DFT results

DD-RSH-CAM predicts that a Ti$_\text{Al}$ center in α-alumina (R$\bar{3}$c) (remark: this charge state isn't settled) has a distance from the Ti atom to its nearest neighbour, O (charge +1) of 1.86 Å, a displacement of the Ti atom from the lattice site (charge +1) of 0.03 Å, a distance from the Ti atom to its nearest neighbour, O (charge 0) of 1.92 Å, a displacement of the Ti atom from the lattice site (charge 0) of 0.05 Å, a distance from the Ti atom to its nearest neighbour, O (charge -1) of 2.03 Å and a displacement of the Ti atom from the lattice site (charge -1) of 0.09 Å.

r2SCAN with half a core hole predicts that an O atom (neighbours Ga at 1.82 Å (which has 4 O), Zn at 1.92 Å (4 O), Zn at 1.95 Å (3 O); 3.47 Å from the defect) at an O vacancy (charge 0; the missing O was bonded to 2 In and 2 Zn; nearest metals Zn at 1.7 Å, In at 2.2 Å, In at 2.6 Å, Zn at 3.0 Å and Ga at 3.1 Å) in amorphous 1:1:2 indium-gallium-zinc oxide (remark: such values missed their lab check; a learned potential made the glass) has a shift of the onset of the O K-edge absorption (relative to the same atom without the defect) of -0.03 eV and a shift of the centroid of the O K-edge absorption (relative to the same atom without the defect) of 0.66 eV.

r2SCAN+rVV10 predicts that monoclinic P21/c HfO$_{2}$ with 3.12% cation-site Ba doping and 1.56% of O sites vacant for charge compensation (-2% biaxial strain relative to the polar phase's (001) plane, lowest-energy orientation for this phase, one Hf$_{31}$BaO$_{63}$ SQS cell) has an effective coordination number of Ba of 5.8, a mean bond length of Ba of 2.531 Å, an effective coordination number of Hf of 6.6, a mean bond length of Hf of 2.106 Å, an effective coordination number of O of 3.3 and a mean bond length of O of 2.107 Å.

r2SCAN predicts that an O atom (bonded to 2 In and 1 Zn at 1.93 to 2.25 Å) in amorphous In-Ga-Zn oxide (In:Ga:Zn = 5:1:6) (defect-free, quenched sample 4) (remark: such values missed their lab check; a learned potential made the glass; the sign means little, as η is near 1) has a quadrupole coupling C_Q of ¹⁷O of 4.06 MHz and a field-gradient asymmetry η of 0.98.

r2SCAN gives Sn impurity at the Sigma 3 (112) symmetric tilt boundary about [1$\bar{1}$0] in bcc Mo (substituted for the most compressed Mo atom, one solute atom per 0.73 nm² of grain boundary) (remark: this method missed its lab check) a segregation energy from a substitutional site in bulk Mo (negative if bound) of 0.00 eV.

r2SCAN+rVV10 gives HfO$_{2}$ (amorphous, initially bare) after O → S substitution at 0.8 nm⁻² (simulation cell with a 1.20 nm² cross-section parallel to the surface) (remark: one patch of a glass that a learned potential made) a mean Bader charge (added S bonded to 3 Hf) of -1.23 e and a mean S-Hf bond length (added S bonded to 3 Hf) of 2.637 Å.

rev-vdW-DF2 gives AlBrCl$_{2}$/Al$_{3}$Ta(110) (Al-terminated) a shortest bond from adsorbate Al to surface Ta of 2.73 Å, a shortest bond from adsorbate Al to surface Al of 2.95 Å, a shortest bond from adsorbate Cl to surface Al of 2.39 Å, a Al-Br bond length within the adsorbate of 2.34 Å and a Al-Cl bond length within the adsorbate of 2.34 Å.

scalar-relativistic r2SCAN predicts that the rubidium–bismuth neutral-atom pair in isolation (most stable electronic state found, plus sign indicates excess positive charge on the Bi side) has a dipole moment (0.8 Å apart) of -4.48 D, a dipole moment (0.9 Å apart) of -4.41 D, a dipole moment (1 Å apart) of -4.70 D, a dipole moment (1.1 Å apart) of -5.20 D, a dipole moment (1.2 Å apart) of -5.71 D and a dipole moment (1.3 Å apart) of -6.10 D.

r2SCAN+rVV10 predicts that the reaction O-H* + O-SiMe2(NMe2)* → (O)2SiMe2* + HNMe2 (later ligand exchange; following O-H* + SiMe2(NMe2)2 → O-SiMe2(NMe2)* + HNMe2; the grafted Si is bonded to one O of the surface) on amorphous SiO$_{2}$ with a surface OH concentration of 4.1 per nm² (cell cross-section 1.45 nm² parallel to the surface) (remark: not checked against measurements; one patch of a glass that a learned potential made) has a reaction energy (to the separated products) of 0.24 eV, a reaction energy (to the adsorbed products, before desorption) of -0.12 eV and a desorption energy of the gaseous product of 0.37 eV.

B2GP-PLYP-D3(BJ)//ωB97X-D3(BJ) gives the gas-phase dissociative ionization e⁻ + AlH2(iBu) → AlH(iBu)⁺ + H + 2 e⁻ (remark: not checked against measurements) a thermochemical threshold energy at 0 K of 9.64 eV.

RPBE//rev-vdW-DF2 predicts that the reaction Si2H6* → SiH3SiH2* + H* on Si-terminated NiSi2(111) (remark: the reactant is unbound in this method, so this means little) has an activation barrier from the adsorbed reactant of 0.67 eV.

r2SCAN + T-matrix and Boltzmann transport predicts that interstitial H in beta-Si3N4 (P63/m) (charge -1, no free-carrier scattering, 1e20 defects/cm³, averaged over directions) (remark: this method missed its lab check on dopants that give free carriers; the defect's scattering is probably a little low; this method makes the pure crystal's conductivity far too high; a defect's relative effect may be much too large) has a reduction of the lattice thermal conductivity at 300 K of 31 %.

HSE06 ΔSCF on r2SCAN geometries gives an In atom (with a share of the trapped electrons; neighbours O at 2.11, 2.16, 2.37 and 2.44 Å; nearest metal Zn at 2.63 Å; 4.04 Å from the defect) at an O vacancy holding one H (charge -1; as H on metal; the missing O was bonded to 1 In and 3 Zn; nearest metals Zn at 1.7 Å, In at 2.0 Å, Zn at 2.3 Å, Zn at 3.1 Å and Zn at 3.2 Å) in low-density amorphous InGaZnO$_{4}$ (4.75 g/cm³) (remark: not checked against measurements; a learned potential made the glass; it may ionize in a larger cell; metals trap two of the electrons, and in HSE06 such forms are almost never as stable as charge +1; without the cell's charged background, about 0.2 eV higher per unit of positive charge) a core-level In 3d binding-energy shift (relative to its element's mean in the defect-free film) of -1.05 eV.

DLPNO-CCSD(T)/CBS//B3LYP-D4 plus ωB97M-V/SMD solvation gives the aqueous cleavage of the Si-Si bond of Si(BH3⁻)(SiH3)(OH)-SiH3 (a cluster model of silicon with boron) by OH⁻ (3 added explicit waters, c(etchant) = 1 mol/L, along the associative path) (remark: this method missed its lab check; continuum solvation is poor at so high a charge) a Gibbs energy of the reactant complex relative to the separated reactants (25 °C) of 11.2 kJ/mol, a Gibbs energy of the first transition state relative to the separated reactants (Si-O forms, 25 °C) of 82.6 kJ/mol, a Gibbs energy of the first intermediate relative to the separated reactants (adduct, 25 °C) of 71.6 kJ/mol, a Gibbs energy of the second intermediate relative to the separated reactants (with the bond broken and a new group on the center, 25 °C) of 19.2 kJ/mol, a Gibbs energy of the third transition state relative to the separated reactants (H transfer, 25 °C) of 28.9 kJ/mol and a Gibbs energy of the product complex relative to the separated reactants (25 °C) of -69.7 kJ/mol.

r2SCAN gives an In atom (bonded to 5 O; 3.51 Å from the defect) at interstitial H (charge -1; as H on metal; nearest metals In at 1.8 Å, In at 1.9 Å, Ga at 2.8 Å, In at 3.4 Å and Ga at 3.5 Å) in amorphous 2:1:1 indium-gallium-zinc oxide (remark: such values missed their lab check, which had only other elements; a learned potential made the glass; usually not the lowest form at this charge) a quadrupole coupling C_Q of ¹¹⁵In of -286 MHz and a field-gradient asymmetry η of 0.77.

HSE06 gives B2 ScZn (Pm-3m) (r2SCAN structure) a ballistic conductance per area (across the (001) plane) of 0.620 ×10¹⁵ S/m², a ballistic conductance per area (across the (110) plane) of 0.708 ×10¹⁵ S/m² and a ballistic conductance per area (across the (111) plane) of 0.731 ×10¹⁵ S/m².

PBEsol + dilute-defect thermodynamics gives a Si$_\text{Ni}$ center in Ni$_{2}$Si (dinickel silicide) (Pnma) (Ni 4c site with nearest-neighbor Si at 2.29 Å) (remark: not checked against measurements) an effective formation energy at low temperature (stoichiometric crystal) of 2.59 eV.

ωB97M-V//ωB97X-D3(BJ) predicts that the gas-phase dissociation MoOF2⁻ → MoF2⁻ + O (remark: not checked against measurements; a ground state's spin is unsure) has a dissociation energy at 0 K of 7.08 eV.

PBE0-D3(BJ) gives the gas-phase reaction Hf(CH3)2Cp2 → HfCp2 + C2H6 (remark: not checked against measurements; a ground state's spin is unsure) a reaction enthalpy at 298 K of 207.6 kJ/mol and a reaction entropy at 298 K and 1 bar of 156 J/(mol K).

scalar-relativistic r2SCAN gives the potassium–cadmium neutral-atom pair in isolation (lowest electronic state found, unrestricted calculation) an expectation value of S² (3.25 Å apart) of 0.76 and an expectation value of S² (3.5 Å apart) of 0.76.

PBEsol predicts that Au_2 on clean distorted-cubic TaN(100) (most stable isomer lying flat on the surface) (remark: a soft, vacancy-free slab, unlike the real crystal) has a shortest Au-Au distance within the cluster of 2.79 Å, a shortest distance to a surface Ta atom of 2.82 Å, a net Bader charge on the cluster of -0.99 e, a net Hirshfeld spin moment on the cluster of 0.0 μB and an adhesion energy against the free cluster frozen in this shape (positive if bound) of 4.24 eV.

r2SCAN+rVV10 predicts that a loss peak (mostly the B-F stretch of F bonded to B) in the infrared difference spectrum (after less before, reacting groups only, field normal to the surface, 20 cm-1 line width) of the step F* + BF2* → BF3 (earlier: BF3 dissociates at its bond to F) on bare Ru(0001) surface (cell covering 1.0 square nanometres) (remark: not checked against measurements; the product may have lower forms) has an infrared intensity lost (per cell, as that of one line of the same height) of 110 km/mol.

r2SCAN+rVV10 predicts that an N atom (bonded to 2 C and Hf, and to Al of the surface) of intact adsorbed HfCp(NMe2)3 on clean (110)-oriented NiAl surface (adsorbed at an areal density of 1.08/nm²) has a shortest bond length N-C of 1.48 Å, a longest bond length N-C of 1.49 Å, a bond length N-Hf of 2.28 Å, a bond length N-Al (to the surface) of 2.09 Å and a height above the adsorbate-free surface's top heavy atom of 2.6 Å.

LAK on r2SCAN geometries predicts that an O atom (bonded to 3 In at 2.04 to 2.15 Å) in amorphous In-Ga-Zn oxide (In:Ga:Zn = 10:1:1) (defect-free, quenched sample 2) (remark: such values missed their lab check; a learned potential made the glass) has a quadrupole coupling C_Q of ¹⁷O of 3.42 MHz.

binary-encounter-Bethe (BEB) theory on Hartree-Fock orbitals with an ωB97M-V threshold predicts that gaseous [ZnF2]2 (name: zinc difluoride dimer) (remark: not checked against measurements; its ionization threshold is unsure) has an electron-impact ionization rate coefficient (Maxwellian electrons, kT = 2 eV) of 2.9e-17 m³/s, an electron-impact ionization rate coefficient (Maxwellian electrons, kT = 3 eV) of 4.2e-16 m³/s, an electron-impact ionization rate coefficient (Maxwellian electrons, kT = 5 eV) of 4.4e-15 m³/s and an electron-impact ionization rate coefficient (Maxwellian electrons, kT = 10 eV) of 3.5e-14 m³/s.

r2SCAN gives the monoclinic β polymorph of Ga$_{2}$O$_{3}$ (C2/m) with Ga-site Al doping (site fraction 8.33%, dopant density 3.2×10²¹/cm³) (periodic array of neutral dopants, site beside 6 O, at the undoped r2SCAN lattice, site symmetry m) (remark: not checked against measurements; another form is close in energy, and other methods may prefer it) a mean nearest-neighbor distance of Al of 1.937 Å, a shortest nearest-neighbor distance of Al of 1.884 Å, a longest nearest-neighbor distance of Al of 2.007 Å, a displacement of Al from the lattice site of 0.03 Å, a mean nearest-neighbor distance of the replaced atom in the undoped host of 1.998 Å and a mean linear lattice strain if the cell were freed of -0.381 %.

r2SCAN gives an O atom (bonded to 2 In and 1 Ga; 3.16 Å from the defect) at an O vacancy (charge 0; the missing O was bonded to 2 Ga and 1 Zn; nearest metals Zn at 1.6 Å, Ga at 1.6 Å, Ga at 1.6 Å, Ga at 3.1 Å and Ga at 3.3 Å) in amorphous 1:2:1 indium-gallium-zinc oxide (remark: not checked against measurements; a learned potential made the glass; with the core hole its sign may differ) an initial-state O 1s binding-energy shift (relative to its element's mean in the defect-free film) of 0.02 eV and an initial-state O 1s binding-energy shift (relative to the same atom without the defect) of -0.16 eV.

r2SCAN+rVV10 gives one Pd atom on free-standing graphene with a single C vacancy whose 3 rim atoms are replaced by N (where it lands, in a periodic sheet of 71 atoms) a work function (on the atom's side) of 3.93 eV.

ωB97M-V//ωB97X-D3(BJ) predicts that gaseous Ni(CO)3(PMe3) (name: tricarbonyl(trimethylphosphine)nickel) (remark: not checked against measurements; the double hybrid and the other functionals disagree) has a vertical ionization energy of 7.35 eV and an adiabatic ionization energy of 6.81 eV.

a mean-field microkinetic model on rev-vdW-DF2 (worse than guessing on published processes) gives thermal ALD of CoAl on Al/Co-terminated CoAl(110) from CoCl2, then Al(N(CH3)2)3, then H2 (doses: 10 Pa for 2 s then 100 Pa for 10 s then 100 Pa for 10 s, with 5 s purges) (remark: this model missed its lab check; growth from the precursor alone may be false; rests on which adsorbates are assumed to crowd each other; the precursor would condense; the film may be impure; a dose's limit may be the assumed depth at some temperatures; near this end, growth may be false, as a reactant would probably just condense) a lowest temperature of the ALD window (scanned from 50 to 400 °C) of 175 °C and a highest temperature of the ALD window (scanned from 50 to 400 °C) of 175 °C.

ωB97M-V//ωB97X-D3(BJ) predicts that gaseous CuCp(SMe2) (name: (cyclopentadienyl)(dimethyl sulfide)copper) has a C 2p share of the orbital emptied by vertical ionization of 70 %, a Cu 3d share of the orbital emptied by vertical ionization of 24 % and a root-mean-square radius of the orbital emptied by vertical ionization of 1.9 Å.

r2SCAN+rVV10 gives CF2 adsorbed on a free monolayer of MoS2, with one top S in 16 missing (coverage 0.72 per nm², intact) a net Bader charge on the adsorbate of -0.76 e and a vacuum level shift on adsorption of 0.03 eV.